According to r²SCAN, Mg on Si's site next to N on C's site in 4H-SiC (space group P63mc) (in its lowest form at each charge) (remark: not checked against measurements) has a transition level above valence band (0/-1) of 0.51 eV, a pressure coefficient of the transition level's height above the valence band (0/-1) of 1 meV/GPa and a pressure coefficient of the transition level's depth below the conduction band (0/-1) of 1 meV/GPa. At the RPBE//rev-vdW-DF2 level, the decomposition of AlI3* to AlI2* + I* over Al/Co-terminated CoAl(110) in the presence of preadsorbed atomic chlorine (6.6 atoms/nm²) (0.91 nm² of surface per periodic cell) (remark: the saddle has no imaginary mode on a rigid slab; the layer rearranges into a higher form than its reference, and a lower one may exist; it binds differently on the clean surface) shows an energy of the transition state less that on the clean surface, both relative to the gas of 3.08 eV. According to optB88-vdW//rev-vdW-DF2, the reaction 2 Ni(iPr-amd)2(g) + 7 AlI3(g) + 13/2 H2(g) → Ni2Al3(s) + 4 Al(iPr-amd)I2(g) + 13 HI(g) (iPr-amd: N,N'-diisopropylacetamidinate) (remark: this method missed its lab check, putting depositions too far uphill) has an electronic reaction energy of -0.31 eV, a reaction free energy with each gas at 1 bar (200 °C) of -1.46 eV, a reaction free energy with each gas at 1 bar (300 °C) of -1.66 eV and a reaction free energy with each gas at 1 bar (400 °C) of -1.87 eV. At the PBEsol on HSE06 geometries level, the H-Al pair (H_i–Al_Zr) in hafnium zirconium oxide HfZrO4 (space group Pc, monoclinic) (polar orthorhombic phase, Hf and Zr in alternate (001) planes, charge +1, spin 1/2, about C1 symmetry, nucleus: O with 1 Zr at 2.04 Å, 1 Hf at 2.11 Å and 1 O at 2.28 Å, with the most spin) (remark: a lower, rearranged state exists) shows an isotropic ¹⁷O hyperfine coupling a of -23.4 MHz, an axial ¹⁷O hyperfine coupling b (A∥ = a + 2b) of -75.6 MHz, a quadrupole coupling eQVzz/h of ¹⁷O of -7.74 MHz and a net spin on the atom (in its Voronoi cell) of 0.490 electrons. At the r²SCAN level, an O atom (bonded to 3 In; 3.63 Å from the defect) at interstitial H (charge +1; as a hydroxyl; nearest metals In at 2.6 Å, In at 2.7 Å, In at 2.8 Å, In at 2.9 Å and In at 2.9 Å) in amorphous form of In2O3 (remark: such values missed their lab check; a learned potential made the glass) shows a quadrupole coupling C_Q of ¹⁷O of 5.91 MHz and a field-gradient asymmetry η of 0.33. At the DLPNO-CCSD(T)/CBS//B3LYP-D4 plus ωB97M-V/SMD solvation level, the aqueous cleavage of the Si-N bond of Si(NH2)(OH)2-NH2 (a cluster model of silicon nitride) by water (helped by NH3) (3 further explicit waters, etchant at 1 mol/L, associative path) (remark: this method missed its lab check) shows a Gibbs energy of the reactant complex relative to the separated reactants (25 °C) of 26.1 kJ/mol, a Gibbs energy of the first transition state relative to the separated reactants (Si-O forms and H transfer, 25 °C) of 58.3 kJ/mol, a Gibbs energy of the first intermediate relative to the separated reactants (adduct, 25 °C) of 26.1 kJ/mol, a Gibbs energy of the second intermediate relative to the separated reactants (adduct, 25 °C) of 1.9 kJ/mol, a Gibbs energy of the third transition state relative to the separated reactants (Si-N breaks, 25 °C) of 12.3 kJ/mol and a Gibbs energy of the product complex relative to the separated reactants (25 °C) of -33.4 kJ/mol. According to r²SCAN, the vacancy-C pair (VO–CO) in α-quartz SiO2 (space group P3_221, trigonal) (N↑ − N↓ equivalent to 1 μB at q = +1 and 2 μB at q = 0) (remark: the spin is unsure) has a mass-weighted displacement ΔQ between the charge states (+1/0) of 3.68 amu^½ Å and a largest displacement of an atom between the charge states (+1/0) of 0.60 Å. At the RPBE on r²SCAN geometries level, Au_i in amorphous Pd80Si20 (initial guess: largest voids, structure relaxed, mean across sites) (remark: not checked against measurements; a learned potential made the glass) shows a solution energy (against bulk Au) of 0.74 eV. According to r²SCAN+rVV10, 12.8 N atoms nm⁻² on initially bare CoSi2(111) ending in a Si-Co-Si trilayer (simulation cell with a 1.10 nm² cross-section parallel to the surface) (remark: a rebuilt layer, which a real surface needn't reach) has a work function of 4.82 eV and a change in work function from the unmodified surface of -0.51 eV. According to BEEF-vdW on rescaled rev-vdW-DF2 geometries, outward diffusion of N at the Si-terminated tetragonal WSi2(112) surface (the most weakly bound atom of an adsorbed layer of 9.7 N atoms/nm² (8 per cell), with the others left on the surface, from its most stable site up to 2.15 Å deep to that on the surface) (remark: not checked against measurements; the layer reconstructs the surface, and other reconstructions may be lower; the highest saddle may be that of a move along the surface) has an overall barrier (without zero-point energy) of 0.96 eV. At the LDA level, tetragonal (P42/nmc) ZrO2 with Sc on 6.25% of the cation sites and H on 3.12% of the anion sites (stress-free, one quasi-random Zr30Sc2O62H2 cell) (remark: not checked against measurements) shows a theoretical band gap (counting any defect levels) of 3.59 eV. According to r²SCAN, the 36 Ga atoms in amorphous In-Ga-Zn oxide (In:Ga:Zn = 1:2:1) (defect-free, quenched sample 8) (remark: not checked against measurements; a learned potential made the glass) has a mean initial-state Ga 1s binding-energy shift (of the 18 bonded to 4 O, relative to the mean of all) of -0.03 eV and a mean initial-state Ga 1s binding-energy shift (of the 16 bonded to 5 O, relative to the mean of all) of 0.05 eV. According to HSE06, Rh at an interstitial site (Rh_i) in α-GaN (charge 0, spin 1/2, about C1 symmetry, nucleus: Rh with 3 N at 1.92 to 2.29 Å and 5 Ga at 2.21 to 2.62 Å, part of the defect and with the most spin) has a net spin on the atom (in its Voronoi cell) of 0.604 electrons, a net s spin on the atom (in its PAW sphere) of 0.003 electrons, a net p spin on the atom (in its PAW sphere) of 0.006 electrons, a net d spin on the atom (in its PAW sphere) of 0.580 electrons and a net f spin on the atom (in its PAW sphere) of 0.001 electrons. At the LDA level, Mn substitutionals on Ti sites at the (101) TB in C54 TiSi2 (1.24 solute atoms per nm², with a the shortest axis and c the longest) (remark: the functionals differ on the solute's moment) shows a magnetic moment of the Mn solute of 0.00 μB. At the rev-vdW-DF2 level, the reaction Si3H8* + F* → SiH3SiH2SiH2* + HF* on Si-terminated IrSi(011) (axes b < a < c) precovered with 5.1 F per nm² (1.57 nm² of surface per periodic cell) (remark: this method missed its lab check on clean surfaces' barriers; the barrier may be too high, as the path starts above the reactants' lowest state; the layer rearranges into a higher form than its reference, and a lower one may exist; only an estimate, as no saddle converged; further bonds break past the saddle) shows a reverse activation barrier from the separately adsorbed products of 1.96 eV. At the r²SCAN level, an In atom (with a share of the trapped electrons; neighbours O at 2.23, 2.27, 2.29 and 2.31 Å; nearest metal Zn at 2.93 Å; 1.93 Å from the defect) at an O vacancy with one H 2.3 Å away (charge -1; as H on metal; the missing O was bonded to 1 In and 3 Zn; the metals nearest to the vacant site are In at 1.9 Å, Zn at 2.0 Å, Zn at 2.2 Å, Zn at 2.2 Å and In at 3.0 Å) in amorphous In-Zn-O with In:Zn = 1:1 (remark: not checked against measurements; a learned potential made the glass; it may ionize in a larger cell; metals trap two of the electrons, and in HSE06 such forms are almost never as stable as charge +1; without the cell's charged background, about 0.2 eV higher per unit of positive charge; with the core hole its sign may differ) shows an initial-state In 1s binding-energy shift (relative to its element's mean in the defect-free film) of 0.19 eV and an initial-state In 1s binding-energy shift (relative to the same atom without the defect) of 0.10 eV. At the HSE06 on r²SCAN geometries level, Rh_i in amorphous ZrSiO4 (charge state q = 0, lowest-energy site per supercell, averaged over supercells) (remark: not checked against measurements; a learned potential made the glass) shows a solution energy (against a free Rh atom) of -2.18 eV. According to RPBE//rev-vdW-DF2, SiH4 adsorbed on Si-terminated MnP-type RhSi(011) (axes b < a < c) precovered with 4.4 PF3 per nm² (1.58 nm² of surface per periodic cell) (remark: the same calculation in rev-vdW-DF2 missed its lab check on clean surfaces; an adsorbed state may be short-lived; it may split as it lands) has an adsorption energy (negative if bound) of 0.13 eV. At the r²SCAN+rVV10//rev-vdW-DF2 level, the reaction CCHCHCHCO* → CCHCHCHC* + O* on Pt(111) (remark: the same calculation in rev-vdW-DF2 missed its lab check) shows an activation barrier from the adsorbed reactant of 2.38 eV. According to HSE06, In on Al's site near the interface of Al2O3 on As-terminated In0.5Ga0.5As(001) (0.2 Å into the amorphous Al2O3 from interface 1, the upper As-terminated (001) face of In0.5Ga0.5As against Al2O3, at a site bonded to 1 As + 4 O) (remark: one site in one model; includes a wider rearrangement of the stack; not converged with the cell's size; this method missed its lab check) has an effective correlation energy U (charge -1) of 0.17 eV. At the ωB97M-V/SMD//B3LYP-D4 level, the second transition state in the aqueous oxidation of the Si-H bond of Si(OH)3-H by H2O2 with F⁻ (3 further explicit waters, etchant at 1 mol/L, its parts already together, multistep oxidation; at this point: H-O forms, Si-H breaks, O-O breaks and H transfer) (remark: probably too high, as this functional overestimates saddles with a long O-O bond) shows a Si-H Wiberg bond order (bond to the leaving group) of 0.51, an intrinsic atomic orbital charge on the central Si of 1.72 e and an intrinsic atomic orbital charge on the leaving H of -0.20 e. At the r²SCAN level, Sb solute in Zr (space group P6_3/mmc, hexagonal) (remark: this method missed its lab check on differences between solutes) shows an equilibrium activation energy of diffusion by vacancies, from its most stable site of 3.10 eV. At the binary-encounter-Bethe (BEB) theory on Hartree-Fock orbitals with an ωB97M-V threshold level, gaseous S(NMe2)2 (name: bis(dimethylamido)sulfur) (remark: not checked against measurements) shows an electron-impact ionization rate coefficient (Maxwellian electrons, kT = 2 eV) of 6.4e-16 m³/s, an electron-impact ionization rate coefficient (Maxwellian electrons, kT = 3 eV) of 4.3e-15 m³/s, an electron-impact ionization rate coefficient (Maxwellian electrons, kT = 5 eV) of 2.5e-14 m³/s and an electron-impact ionization rate coefficient (Maxwellian electrons, kT = 10 eV) of 1.3e-13 m³/s. At the DD-r²SCAN level, a Mo atom occupying an Al lattice site (MoAl) in α-Al2O3 (N↑ − N↓ equivalent to 2 μB at q = -1 and 1 μB at q = -2) shows a transition level above valence band (-1/-2) of 9.06 eV and a transition level below conduction band (-1/-2) of 1.09 eV. According to r²SCAN+rVV10, polar orthorhombic (Pca21) Hf0.5Zr0.5O2 with uncompensated vacancies on 3.12% of the O sites ((001) film at -2% biaxial strain, one quasi-random Hf16Zr16O62 cell) (remark: not checked against measurements) has a lattice constant a of 5.142 Å, a lattice constant b of 4.940 Å and a lattice constant c of 5.116 Å. At the transition-state theory on r²SCAN+rVV10 level, a single Pb adatom on bare NiSi(010), in the setting Pnma, whose b is the shortest axis (remark: this method missed its lab check on barriers; probably depends on the cell's size; the thin slab distorts; the surface is metastable, as it has a lower form) shows a rate per path of hopping in the second easiest direction (25 °C) of 5.8 s⁻¹, a rate per path of hopping in the second easiest direction (100 °C) of 1200 s⁻¹, a rate per path of hopping in the second easiest direction (250 °C) of 480000 s⁻¹ and a rate per path of hopping in the second easiest direction (400 °C) of 1.3e+07 s⁻¹. At the r²SCAN level, an O atom (bonded to 1 In, 1 Ga and 2 Zn; 2.95 Å from the defect) at an O vacancy holding two H (charge 0; as two H on metals; the missing O was bonded to 3 In and 1 Zn; nearest metals In at 2.0 Å, Zn at 2.1 Å, In at 2.2 Å, In at 2.3 Å and Zn at 3.6 Å) in amorphous mixed oxide of indium, gallium and zinc in the atomic proportions 2:1:2 (remark: such values missed their lab check; a learned potential made the glass) shows a quadrupole coupling C_Q of ¹⁷O of -2.54 MHz and a field-gradient asymmetry η of 0.50. At the harmonic transition-state theory on rev-vdW-DF2 level, loss of N(CH3)2 from adsorbed Al(N(CH3)2)I2, giving AlI2* + N(CH3)2* on Al-terminated D023-ZrAl3(110) (remark: this method missed its lab check on barriers) shows a log10 of the forward rate constant in s⁻¹ (200 °C) of 6.8, a log10 of the forward rate constant in s⁻¹ (300 °C) of 8.0, a log10 of the forward rate constant in s⁻¹ (400 °C) of 8.8, a log10 of the backward rate constant in s⁻¹ (300 °C, per site at unit coverages) of 6.1 and a log10 of the reaction probability per collision from the gas (300 °C) of 0.0. According to r²SCAN+rVV10//rev-vdW-DF2, the reaction IrCp(CO)2* → IrCp(CO)* + CO* on Ir(111) precovered with 5.6 NH per nm² (1.61 nm² of surface per periodic cell) (remark: the same calculation in rev-vdW-DF2 missed its lab check on clean surfaces' barriers; the layer has a lower arrangement that the search missed; counts from the reactant's rearranged layer; the top may be too high, as its layer is in a higher form than the reactant's; the search may have missed a lower arrangement of the layer; it binds differently on the clean surface) has an energy of the transition state less that on the clean surface, both relative to the gas of 1.47 eV. According to HSE06, the Ti-Na pair (TiMg–NaMg) in rock salt MgO (charge -1, spin 1, about C2v symmetry, nucleus: O with 6 Mg at 2.10 to 2.11 Å, 4.69 Å from the atom with the most spin, mean of 4 alike) has an isotropic ¹⁷O hyperfine coupling a of -0.38 MHz, an axial ¹⁷O hyperfine coupling b (A∥ = a + 2b) of -0.13 MHz, a quadrupole coupling eQVzz/h of ¹⁷O of 0.05 MHz and a net spin on the atom (in its Voronoi cell) of 0.001 electrons. According to HSE06, H_i point defect near the interface of a-La2O3 on a-SiO2 (1.6 Å deep in the a-La2O3 layer measured from interface 2, with bonds to 1 La and 1 O when charged +1, and to 3 La when charged -1) (remark: one site in one model; this method missed its lab check; includes rebonding) has a mass-weighted displacement ΔQ between the charge states (+1/-1) of 11.4 amu^½ Å. At the level of a collision-limit estimate on ωB97M-V//PBE0-D3(BJ), the gas-phase reaction AlMeCl2(PH3) → AlMeCl2 + PH3 (remark: not checked against measurements) shows a log10 of an upper bound on the high-pressure rate constant in s⁻¹ (200 °C) of 11.3, a log10 of an upper bound on the high-pressure rate constant in s⁻¹ (300 °C) of 12.3 and a log10 of an upper bound on the high-pressure rate constant in s⁻¹ (400 °C) of 13.1.